Simulation summary

rev-vdW-DF2 gives SnSiBi2Te6 [P31m] a formation energy referenced to the P-31m phases of SnBiTe₃ and SiBiTe₃ of 6.751 meV per atom.